Calculated properties

Q: What does PBEsol ΔSCF on r²SCAN+rVV10 geometries give for an O atom (bonded to H and C, and to W of the surface) of intact adsorbed MeOH on W(110) (clean surface) (adsorbate coverage of 0.88 per nm²) (remark: not checked against measurements)?
A: The core-level O 1s binding-energy shift (relative to O bonded to H and C in gaseous MeOH, after adding the adsorbate-free surface's work function) is -0.66 eV.

Q: What does DFT-r2SCAN give for Sc-doped wurtzite GaN with Sc on 16.7% of cation sites ((0001) film, +1% biaxial strain, one Ga$_{40}$Sc$_{8}$N$_{48}$ SQS, lowest-barrier unconstrained switching path found, 48 f.u.) (remark: not checked against measurements)?
A: The switching barrier is 94.0 meV per formula unit.

Q: What does rev-vdW-DF2 give for an ordered monolayer of the phosphonic acid C4H11O3P (R-PO(OH)2 → RPO3H* + H*, R = butyl, H* on a surface anion) on clean (001) surface of monoclinic HfO$_{2}$ (coverage 3.79 molecules nm⁻², 1 per surface cell) (remark: includes a rearrangement of the surface)?
A: The number of gauche bonds in the tails is 0 per cell, the mean number of bonds to the surface is 3 per molecule and the mean bond length from the molecule's O to the surface's Hf is 2.29 Å.

Task: estimate the RPBE//rev-vdW-DF2 result for NO adlayer on Al-terminated RuAl(100) (supercell area of 1.07 nm²) (remark: not checked against measurements; the surface itself rearranges; at best metastable in rev-vdW-DF2).
Answer: mean adsorption energy per adsorbate (negative if bound) (9.3 per nm²) -1.97 eV, mean adsorption energy per adsorbate (negative if bound) (10.2 per nm²) -1.82 eV and mean adsorption energy per adsorbate (negative if bound) (11.2 per nm²) -1.66 eV